DFT results

With DD-r2SCANH, we obtain for Na3ScF6 (space group R3) an energy by which the lowest direct gap exceeds the band gap with the DD-r2SCANH functional of 0.00 eV. With r2SCAN, we obtain for Pb3Li (space group I4/mmm, no. 139) a density of 9.34 g/cm³, a ΔE vs. competing phases of 21 meV/atom, a cohesive energy per atom of 2.65 eV atom⁻¹ and a density of states at the Fermi level of 0.40 per eV per atom. Calculations on Sr3AlO (space group Pm-3m) with r2SCAN yield a net magnetic moment μ of 0.00 μB per atom. Calculations on mullite-type Al5O9B with HSE06 yield a computed minimum vertical gap between the valence and conduction bands of 6.83 eV.